According to vdW-DF, ordered Sn0.5Ge2.5C in P3m1 has a formation energy of 0.57 eV/atom.
At the DFT-PBE level, ordered K0.4Na0.6Cl in I4/mmm (remark: doubtful: it includes the strain energy of another functional's geometry) shows a formation energy of -1.86 eV/atom.
At the DFT-r2SCAN level, B20 cobalt monosilicide shows a formation energy of -0.48 eV/atom. When it is measured, the formation enthalpy is -100 kJ/mol, or -0.52 eV/atom (298 K).
According to MACE-MPA-0 (machine-learned potential), ordered PbS0.4Se0.2Te0.4 in R3m has a formation energy of -0.35 eV/atom.
At the PET-MAD-S 1.6 (machine-learned potential) level, PbCd3Se2Te2 in R3m shows a formation energy of -0.54 eV/atom.
At the PET-OMat-S (machine-learned potential) level, Na6CS in P-6m2 shows a formation energy of 0.13 eV/atom.
According to DFT-r2SCAN, CoAgSi2 in Pmn21 has a formation energy of 0.13 eV/atom.
According to revTPSS, TaZrCN in R3m (remark: doubtful: it includes the strain energy of another functional's geometry) has a formation energy of -1.21 eV/atom.
At the PBE+D3 level, ordered Mg0.5Zn0.5O in P3m1 (P3m1 site ordering, fraction of unlike pairs = 17%) (remark: doubtful: it includes the strain energy of another functional's geometry) shows a formation energy of -2.19 eV/atom.
According to DFT-PBEsol, ordered Sn0.2Ge0.8S in R3m has a formation energy of -0.30 eV/atom.
At the revPBE level, SnSi5Ge5C in Cm shows a formation energy of 0.15 eV/atom.
At the PBE+U level, Gd3Ag4Ge4 in Immm shows a formation energy of -0.52 eV/atom.